Computed values

With DD-PBE0 on HSE06 geometries, we obtain for As on Ga's site in zinc-blende GaP [F-43m] (charge -1, spin 1/2, about C3v symmetry, nucleus: Ga with 4 P at 2.35 to 2.37 Å, 3.14 Å from the atom with the most spin, mean of 3 alike) (remark: a mean over unlike nuclei or directions) a Voronoi spin population of the atom of 0.011 electrons.
Calculations on the Ag_Si defect in 4H-silicon carbide (4H polytype, charge +1, spin 1, on the hexagonal site of Si, about C1 symmetry, nucleus: Si with 4 C at 1.85 to 1.88 Å, 1.85 Å from the atom with the most spin) with r²SCAN on HSE06 geometries yield a Voronoi spin population of the atom of 0.007 electrons.
Calculations on the In_Hf-Li_i associate in monoclinic hafnium oxide [P21/c] (charge -1, spin 1/2, about C1 symmetry, nucleus: Hf with 7 O at 2.04 to 2.24 Å, 3.6 Å from the atom with the most spin) with r²SCAN on HSE06 geometries (remark: this charge is never the stable one) yield a Voronoi spin population of the atom of 0.011 electrons.
With DFT-HSE06, we obtain for W on Hf's site next to interstitial H in HfZrO4 [Pc] (polar orthorhombic phase, Hf and Zr in alternate (001) planes, charge +1, spin 1, about C1 symmetry, nucleus: Hf with 7 O at 2.04 to 2.26 Å, 3.48 Å from the atom with the most spin) a Voronoi spin population of the atom of 0.004 electrons and an integrated d spin density inside the atomic PAW sphere of 0.003 electrons.
With r²SCAN on HSE06 geometries, we obtain for the F_O-Zr_Y associate in C-type yttrium oxide (charge +1, spin 1/2, on the Y site with 6 O at a mean 2.28 Å, about C1 symmetry, nucleus: Y with 6 O at 2.25 to 2.34 Å, 3.48 Å from the atom with the most spin) a Voronoi spin population of the atom of 0.004 electrons.
With r²SCAN on HSE06 geometries, we obtain for Au on Al's site in wurtzite AlN [P63mc] (charge +2, spin 1, about C3v symmetry, nucleus: Au with 4 N at 2.07 to 2.10 Å, part of the defect, 2.09 Å from the atom with the most spin) a Voronoi spin population of the atom of 0.439 electrons.
Calculations on Bi on the Al site in alpha-Al<sub>2</sub>O<sub>3</sub> [R-3c, No. 167] (charge +1, spin 1/2, about C3 symmetry, nucleus: Bi with 6 O at 2.08 to 2.22 Å, part of the defect and with the most spin) with PBEsol on HSE06 geometries yield a Voronoi spin population of the atom of 0.226 electrons.
With PBEsol on HSE06 geometries, we obtain for the As_Ga-Ga_As associate in gallium arsenide (charge +1, spin 1/2, about Cs symmetry, nucleus: As with 4 Ga at 2.45 to 2.46 Å, 3.97 Å from the atom with the most spin, mean of 2 alike) (remark: probably depends on the cell's size; sensitive to the k-mesh) a Voronoi spin population of the atom of 0.020 electrons.
With DD-PBE0 on HSE06 geometries, we obtain for the Au_Si-Se_Si associate in silicon (charge 0, spin 1/2, about Cs symmetry, nucleus: Si with 4 Si at 2.35 to 2.36 Å, 5.82 Å from the atom with the most spin, mean of 2 alike) (remark: sensitive to the k-mesh) a Voronoi spin population of the atom of 0.015 electrons.
With r²SCAN on HSE06 geometries, we obtain for the La_Zr-Ti_Zr associate in monoclinic zirconia (charge -2, spin 1/2, about C1 symmetry, nucleus: Ti with 7 O at 1.92 to 2.66 Å, part of the defect and with the most spin) a Voronoi spin population of the atom of 0.861 electrons.
With DD-PBE0 on HSE06 geometries, we obtain for the B_In-H_i associate in indium phosphide (charge 0, spin 1/2, about C3v symmetry, nucleus: P with 1 H at 1.94 Å and 3 In at 2.54 Å, with the most spin) (remark: this charge is never the stable one) a Voronoi spin population of the atom of 0.504 electrons.
Calculations on the Mn_i defect in germanium (at the measured lattice, charge +1, spin 2, about C3v symmetry, nucleus: Ge with 4 Ge at 2.45 Å, 4.91 Å from the atom with the most spin) with r²SCAN on HSE06 geometries yield a Voronoi spin population of the atom of 0.003 electrons.
With r²SCAN on HSE06 geometries, we obtain for interstitial vanadium in zinc-blende Si0.5Ge0.5 [F-43m] (an ordered alloy, charge +1, spin 2, about Td symmetry, nucleus: Ge with 4 Si at 2.40 Å, 6.21 Å from the atom with the most spin, mean of 24 alike) (remark: the ground state is unsure; a mean over unlike nuclei or directions) a Voronoi spin population of the atom of 0.005 electrons.
With DFT-HSE06, we obtain for the Fe_Ga-Si_Ga associate in gallium nitride (charge +1, spin 5/2, about C1 symmetry, nucleus: Si with 4 N at 1.77 to 1.79 Å, part of the defect, 3.18 Å from the atom with the most spin) a Voronoi spin population of the atom of 0.010 electrons, a PAW-sphere s spin population of the atom of 0.001 electrons, an atomic p spin population ρ_p (PAW sphere) of 0.003 electrons and an integrated d spin density inside the atomic PAW sphere of 0.003 electrons.